[r²SCAN+rVV10] otherwise hydrogen-covered silicon (110) face, band of the Si-H stretch of SiH bonded to Ge and two Si (one mode per cell) beside the reacting site before the step SiH4(g) → SiH3* + H* (at two bonded surface atoms (bare Ge and bare Ge)), cell area 1.3 nm²: average length of the stretching bonds = 1.497 Å, bond-projected interatomic force constant in Cartesian coordinates = 15.6 eV/Å²
[PBEsol] amorphous HfO2 surface model (OH coverage = 6.7 nm⁻²), band of the Hf-O stretch of OH bonded to two Hf (one mode per cell) at the reacting site after the step O-H* + HfCl4 → O-HfCl3* + HCl, cell area 1.2 nm² (remark: one small patch, and a learned potential made the glass; the product may have lower forms): average length of the stretching bonds = 2.097 Å
[r²SCAN+rVV10] ruthenium(0001) carrying a quarter monolayer of oxygen in hcp hollows, (2×2), band of the symmetric C-H stretch of CH3 bonded to N (6 modes per cell) at the reacting site after the step Hf(NMe2)4 → Hf(NMe2)3* + NMe2*, cell area 1.0 nm² (remark: the product may have lower forms): average length of the stretching bonds = 1.100 Å, bond-projected interatomic force constant in Cartesian coordinates = 27.7 eV/Å²
[rev-vdW-DF2] 4H-SiC(0001) passivated with one OH group per surface silicon, band of the symmetric C-H stretch of CH3 bonded to N (6 modes per cell) at the reacting site after the step O-H* + Hf(NMe2)4 → O-Hf(NMe2)3* + HNMe2, cell area 1.0 nm² (remark: an idealized termination; the product may have lower forms): average length of the stretching bonds = 1.111 Å
[PBEsol] α-cristobalite SiO2(101) with 4.9 single silanols per nm², band of the O-H stretch of weakly hydrogen-bonded OH bonded to Si (the lower in wavenumber of 2 such; 3 modes per cell) at the reacting site before the step O-H* + Hf(OMe)4 → O-Hf(OMe)3* + MeOH, 1.6 nm² cell: average length of the stretching bonds = 0.985 Å
[PBEsol] β-phase Si3N4 (0001) surface with areal densities of 6.0 NH2/nm² and 6.0 NH/nm², band of the symmetric N-H stretch of weakly hydrogen-bonded NH2 bonded to Hf and Si (one mode per cell) at the reacting site after the step N-H* + HfBr4 → N-HfBr3* + HBr, cell area 1.5 nm² (remark: the product may have lower forms): average length of the stretching bonds = 1.029 Å
[r²SCAN+rVV10] pristine Al(111), band of the symmetric N-C stretch of CH3 bonded to N (one mode per cell) at the reacting site after the step SiMe3* → SiMe2* + Me* (earlier: SiMe3(NMe2) dissociates at its bond to NMe2), cell area 1.1 nm² (remark: the product may have lower forms): average length of the stretching bonds = 1.479 Å, bond-projected interatomic force constant in Cartesian coordinates = 17.0 eV/Å²
[r²SCAN+rVV10] fully passivated Ge(100)-2×1 with one OH on each dimer atom along one side of the row and one H on each along the other, band of the Ge-O stretch of OH bonded to Ge (3 modes per cell) at the reacting site before the step O-H* + MoO2Cl2 → O-MoO2Cl* + HCl, cell area 1.3 nm²: average length of the stretching bonds = 1.812 Å, bond-projected interatomic force constant in Cartesian coordinates = 19.5 eV/Å²
[rev-vdW-DF2] bare Ir(111), band of the symmetric B-F stretch of F bonded to B (one mode per cell) at the reacting site before the step F* + BF2* → BF3 (earlier: BF3 dissociates at its bond to F), 1.0 nm² cell: average length of the stretching bonds = 1.334 Å
[r²SCAN+rVV10] saturated GaN(10-10) with one Ga–NH2 bond per topmost Ga and one N–H bond per topmost N, band of the Hf-N stretch of NH bonded to Ga and Hf (mixed with the Ga-N stretch of NH bonded to Ga and Hf; one mode per cell) at the reacting site after the step N-H* + HfCl4 → N-HfCl3* + HCl, cell area 1.0 nm² (remark: the product may have lower forms): average length of the stretching bonds = 1.947 Å, bond-projected interatomic force constant in Cartesian coordinates = 22.6 eV/Å², relative contribution of the named vibration to the band = 62 %
[PBEsol] amorphous InGaZnO4 surface model (OH coverage = 6.9 nm⁻²), band of the O-H stretch of hydrogen-bonded OH bonded to Ga and In (the higher in wavenumber of 2 such; one mode per cell) at the reacting site before the step O-SiH2(NEt2)* + H2O → O-SiH2(OH)* + HNEt2 (earlier: SiH2(NEt2)2 binds at O-H and loses NEt2 as HNEt2), cell area 1.2 nm² (remark: one small patch, and a learned potential made the glass): average length of the stretching bonds = 0.999 Å
[rev-vdW-DF2] saturated AlN(10-10) with one Al–NH2 bond per topmost Al and one N–H bond per topmost N, band of the N-H stretch of weakly hydrogen-bonded NH bonded to Al and Hf (one mode per cell) at the reacting site before the step N-H* + N-Hf(NH2)3* → (N)2Hf(NH2)2* + NH3 (earlier: HfCl4 binds at N-H and loses Cl as HCl, then NH3 replaces the grafted group's Cl with NH2, releasing HCl (three times)), cell area 0.9 nm²: average length of the stretching bonds = 1.030 Å
[PBEsol] bare Mo(110), band of the antisymmetric C-H stretch of CH3 bonded to Al (2 modes per cell) at the reacting site after the step AlMe3 → AlMe2* + Me*, 1.1 nm² cell (remark: the product may have lower forms): average length of the stretching bonds = 1.104 Å
[rev-vdW-DF2] (-111) facet of monoclinic ZrO2 hydroxylated to 4.5 bridging OH sites per nm², band of the Hf-O stretch of OH bonded to Hf and Zr (mixed with the bend of OH bonded to Hf and Zr; Hf-O stretch of O bonded to Hf and two Zr; one mode per cell) at the reacting site after the step O-H* + HfCl4 → O-HfCl3* + HCl, cell area 1.3 nm² (remark: the product may have lower forms): average length of the stretching bonds = 2.075 Å
[r²SCAN+rVV10] hydroxylated α-Al2O3(0001) (15.3 bridging OH/nm²), band of the O-H stretch of hydrogen-bonded OH bonded to two Al and Hf (2 modes per cell) at the reacting site after the step O-H* + HfBr4 → O-HfBr3* + HBr, cell area 1.4 nm² (remark: the product may have lower forms): average length of the stretching bonds = 0.987 Å, bond-projected interatomic force constant in Cartesian coordinates = 38.6 eV/Å², d_HB(H···O) = 2.03 Å
[PBEsol] zinc-blende ZnS(110), with one H2S for each top Zn, a third of them split into SH and H, band of the antisymmetric Hf-Cl stretch of Cl bonded to Hf (one mode per cell) at the reacting site after the step S-H* + HfCl4 → S-HfCl3* + HCl, 1.2 nm² cell (remark: the product may have lower forms): average length of the stretching bonds = 2.343 Å